DFT results

GGA-PBEsol gives MgCdZn2Te4 (Pm) a directional harmonic mean hole mass ⟨1/mh*⟩⁻¹ of 0.281 m0. GGA-PBE gives CaCd (Pm-3m) (on the lattice of SrCd) (remark: without LO-TO splitting) a highest Γ-point phonon frequency of 99 cm-1. MACE-MPA-0+D3(BJ) (machine-learned potential) gives RbInZr2O6 (I-42m) a formation energy per atom of -2.70 eV atom⁻¹. GGA-PBE predicts that LiAg (Pm-3m) (in the LiPt lattice) has an average DOS within approximately ±0.2 eV of the Fermi level of 0.283 states/eV per atom, a Voigt–Reuss–Hill shear modulus of 32.96 GPa, a VRH-averaged elastic modulus E of 89.90 GPa, a C11 of 132.8 GPa, a C12 of 98.36 GPa and a C44 of 50.78 GPa. In the lab, CoFe (ordered CsCl type, Pm-3m) at ambient pressure shows an ordered moment of 3.05 μB (for Fe, approximate). GGA-PBE gives B2 CoFe (5 GPa) an average DOS within approximately ±0.2 eV of the Fermi level of 0.739 states/eV per atom, an average band velocity magnitude at EF of 3.772 10⁵ m/s, a spin polarization near the Fermi level of -57.59 %, a largest on-site spin moment of 2.755 Bohr magnetons, an isotropically averaged Drude plasma energy of 6.399 eV and a directionally averaged resistivity–mean free path product of 7.374 10⁻¹⁶ Ω m². r2SCAN+D3(BJ) gives VHfZrNbO8 (I-4) (at 4.5 GPa) a largest on-site spin moment of 1.486 Bohr magnetons. GGA-PBEsol predicts that MnCoGa2 (I4/mmm) (-2.25% uniaxial strain along [001], other dimensions held) has a mean distance to the closest neighbouring atom of 2.522 angstrom, a shortest Co nearest-neighbour distance of 2.522 angstrom and a maximum first-shell Co–neighbour separation r_max of 2.740 angstrom. optB86b-vdW gives TiSTe (P-6m2) an average DOS within approximately ±0.2 eV of the Fermi level of 0.740 states/eV per atom, a spin polarization near the Fermi level of 25.74 % and a largest on-site spin moment of 0.171 Bohr magnetons. PBE+D3(BJ) predicts that NaH (Fm-3m) (+2% biaxial strain in the (001) plane, other dimensions held) has a strain energy of 2.044 meV atom⁻¹ and an average in-plane normal stress (+ tensile, − compressive) of 1.168 GPa. RPBE predicts that ordered AlSb0.5As0.5 (P-4m2) has a K0 of 54 GPa. MACE-MPA-0 (machine-learned potential) gives InGa3Al2N6 (Cm) (+1% uniaxial deformation along [010]) an atomic volume of 12.0 Å³/atom. PET-OMat-S (machine-learned potential) predicts that Ga3Al3As5Sb (P3m1) ((0001) biaxial strain, ε∥ = +2%, ε⊥ = 0) has a strain energy of 8.979 meV atom⁻¹ and an average in-plane normal stress (+ tensile, − compressive) of 2.734 GPa.